Calculated properties

Within HSE, Cd4BeSTe4 (R3m, #160) is found to have a calculated direct band gap of 1.330 eV. Within SCAN+rVV10, CuAl6 (C2/m, #12) (pressurized to 5 GPa) is found to have a volume of 14 Å³ per atom. Within LDA, CrCo5 (P-62m, #189) (remark: doubtful: it includes the strain energy of another functional's geometry) is found to have a formation energy from the elements of 0.1 eV per atom. Within HISS, C16H24B2P2 (P-1, #2) (pressurized to 1 GPa) is found to have an electron effective mass m* of 2.07 m_e. LaCoSn (P4/nmm) was studied in GGA-PBEsol, where its G_VRH equals 22.41 GPa, its isotropic Young's modulus in the Voigt–Reuss–Hill (VRH) scheme equals 60.50 GPa, its elastic stiffness constant C11 equals 116.2 GPa, its elastic stiffness constant C12 equals 52.32 GPa, its elastic stiffness constant C13 equals 40.93 GPa and its elastic stiffness constant C33 equals 106.7 GPa. LaPtSbO6 (P-31m, #162) was studied in BEEF-vdW, where its calculated VBM–CBM gap equals 0.8 eV. Within HSE12s, BaSrFe2O6 (P4/mmm, #123) is found to have a largest local spin magnetic moment μ_spin of 3.983 Bohr magnetons. VReFe4 (F-43m, #216) (+1% equibiaxial strain in (001)) was studied in LDA, where its energy relative to the unstrained structure equals 3.495 meV/atom and its average in-plane stress (σxx + σyy)/2 (tensile > 0) equals 5.011 GPa. Within MACE-MPA-0 (machine-learned potential), La3Cd4 (Immm, #71) (remark: without LO-TO splitting) is found to have a highest phonon wavenumber at q = 0 (without LO–TO splitting) of 122 1/cm. Within HSE, Sc4P3S (Cmmm, #65) is found to have a DOS within ~0.2 eV of EF of 0.179 states/eV per atom. ThSi2-type YSi2 (I41/amd) (+2.4% biaxial strain in the (001) plane) was studied in PET-OMat-S (machine-learned potential), where its energy relative to the unstrained structure equals 3.606 meV/atom and its average in-plane stress (σxx + σyy)/2 (tensile > 0) equals 0.595 GPa. Cd3Zn2Se4Te (Imm2) was studied in r²SCAN, where its volume equals 27 Å³ per atom.